Simulation summary

Compound  Symmetry  Case  Method  Calculated minimum direct band gap [eV]
scandium indium aluminum nitride ScInAlN₃  P3m1  +2% uniaxial deformation along [0001]  GW (G0W0 from PBEsol)  3.392